At the derived from HSE06, and from the study of a defect (r2SCAN, against HSE06's band edges) level, interstitial H (H_i) in monoclinic HfO2 shows a formation energy of H⁺ at hydrogen's donor level of 2.15 eV.